r²SCAN run on tetragonal BaScIn (#129) (remark: metallic, and in good metals electrons carry most of the heat) finished: bulk over shear modulus = 1.73, longitudinal sound speed = 3.48 km/s, transverse sound speed = 1.99 km/s, mean sound speed = 2.21 km/s, Debye temperature = 201 K, minimum lattice thermal conductivity = 0.39 W/(m K)
r2SCAN+U run on CuCrSbO6 (P42nm) finished: shear modulus = 89.0 GPa, Young's modulus = 235 GPa, Poisson ratio = 0.32, density = 6.01 g/cm³, hydrostatic bulk modulus = 213 GPa, universal anisotropy index = 1.7
r²SCAN run on rhombohedral Mg4Pt2Au (#166) finished: unscreened plasma energy of free electrons = 5.62 eV, least unscreened plasma energy over polarisations = 4.73 eV, lowest plasmon = 14.89 eV, plasmonic quality −ε1/ε2 at 633 nm = 0.86, sunlight absorbed by an opaque piece = 30 %, daylight through a 10 nm film = 27 %
r2SCAN+rVV10 shifted to the HSE06 gap run on triclinic C16H17NO6 (#2) finished: refractive index at long wavelengths = 1.70, electronic permittivity = 2.88, refractive index at 589 nm = 1.74, birefringence at long wavelengths = 0.190, birefringence at 589 nm = 0.218, Abbe number = 22
HSE run on rhombohedral K3VO3Se (#161) finished: computed least direct gap = 4.25 eV, computed band gap with spin-orbit coupling = 4.16 eV
r²SCAN run on ScCrSi (Pnma) finished: volume = 17 Å³ per atom
r²SCAN run on tetragonal BaCo2P4 (#139) finished: nearest neighbours (Co–P) = 2.17 Å, nearest neighbours (Ba–P) = 3.22 Å
r²SCAN run on Rh2AuAl (P4/mmm) finished: states at the Fermi level per eV per atom of its element (Rh 4d) = 0.96, states at the Fermi level per eV per atom of its element (Au 5d) = 0.30, states at the Fermi level per eV per atom of its element (Al 3p) = 0.19
r2SCAN+rVV10 run on cubic La3Pd3Te4 (#220) finished: bulk modulus = 82 GPa
r²SCAN run on tetragonal Co8Ir (#139) finished: shear modulus = 104 GPa, Young's modulus = 268 GPa, Poisson ratio = 0.29, density = 10.8 g/cm³, hydrostatic bulk modulus = 213 GPa, universal anisotropy index = 1.4
r²SCAN run on orthorhombic Th2Ta2O9 (#20) finished: gap slope with pressure = -6.2 meV/GPa, computed gap slope with log volume = 1.17 eV, computed least direct gap slope with log volume = 1.17 eV, hydrostatic bulk modulus = 190 GPa
r²SCAN run on TiCoZn2 (P21/m) finished: field gradient Vzz (Ti) = -2.43 ×10²¹ V/m², field gradient's asymmetry (Ti) = 0.37, quadrupole coupling size (Ti) = 14.5 MHz, highest NQR line (Ti) = 3.07 MHz, field gradient Vzz (Co) = 1.79 ×10²¹ V/m², field gradient's asymmetry (Co) = 0.58
r²SCAN run on orthorhombic Zr6AlC4 (#63) finished: shear modulus = 118 GPa, Young's modulus = 288 GPa, Poisson ratio = 0.22, density = 6.10 g/cm³, hydrostatic bulk modulus = 168 GPa, universal anisotropy index = 0.13
r²SCAN run on tetragonal BaAu2GaGe (#119) finished: elastic constant (C11) = 113 GPa, elastic constant (C12) = 32.5 GPa, elastic constant (C13) = 53.6 GPa, elastic constant (C33) = 87.9 GPa, elastic constant (C44) = 34.2 GPa, elastic constant (C66) = 13.1 GPa
r2SCAN+rVV10 run on monoclinic Pt2GeBi3 (#6) finished: electrons per atom (filled shells, Pt 5d) = 8.9, band centre from the Fermi level (filled shells, Pt 5d) = -3.79 eV, electrons per atom (filled shells, Ge 4s) = 1.6, band centre from the Fermi level (filled shells, Ge 4s) = -8.34 eV, electrons per atom (filled shells, Ge 4p) = 2.6, band centre from the Fermi level (filled shells, Ge 4p) = -3.18 eV
r²SCAN run on Ag2Zn5Ga (I4mm) finished: interband ε2 (0.5 eV) = 76, interband ε2 (0.75 eV) = 88, interband ε2 (1 eV) = 83, interband ε2 (1.25 eV) = 59, interband ε2 (1.5 eV) = 49, interband ε2 (2 eV) = 22
r²SCAN run on TiNi4Cu (F-43m) finished: interband ε2 (0.5 eV) = 55, interband ε2 (0.75 eV) = 98, interband ε2 (1 eV) = 57, interband ε2 (1.25 eV) = 53, interband ε2 (1.5 eV) = 47, interband ε2 (2 eV) = 22
r²SCAN run on trigonal CuSbF6 (#163) finished: magnetic moment = 0.0 μB per atom
r²SCAN run on tetragonal Fe2Pd9Au (#123) finished: nearest neighbours (Fe–Pd) = 2.66 Å, nearest neighbours (Pd–Pd) = 2.71 Å, nearest neighbours (Pd–Au) = 2.76 Å
r²SCAN run on hexagonal Li3Zn2Sn4 (#194) finished: nearest neighbours (Zn–Sn) = 2.69 Å, nearest neighbours (Li–Zn) = 2.79 Å, nearest neighbours (Li–Sn) = 2.99 Å
r2SCAN+rVV10 run on Ag4Sb3Se8 (R-3m) finished: electrons per atom (filled shells, Ag 4d) = 9.8, band centre from the Fermi level (filled shells, Ag 4d) = -4.07 eV, electrons per atom (filled shells, Sb 5s) = 1.8, band centre from the Fermi level (filled shells, Sb 5s) = -8.84 eV, electrons per atom (filled shells, Sb 5p) = 2.5, electrons per atom (filled shells, Se 4p) = 4.6
r2SCAN+rVV10 shifted to the HSE06 gap run on rhombohedral MgIn6Cl8 (#148) finished: refractive index at 589 nm (across c) = 2.35, refractive index at 589 nm (along c) = 2.49
r²SCAN run on monoclinic MnPd3In (#15) finished: electrons per atom (filled shells, Mn 3d) = 5.4, band centre from the Fermi level (filled shells, Mn 3d) = -3.42 eV, electrons per atom (filled shells, Pd 4d) = 9.4, band centre from the Fermi level (filled shells, Pd 4d) = -2.99 eV, electrons per atom (filled shells, In 5s) = 1.2, band centre from the Fermi level (filled shells, In 5s) = -6.44 eV
r2SCAN+U run on monoclinic Ag2CrF7 (#15) finished: electron mass (at 3° from the normal to the bc plane) = 3.8 m_e, electron mass (along b) = 13 m_e, electron mass (at 3° from c) = 15 m_e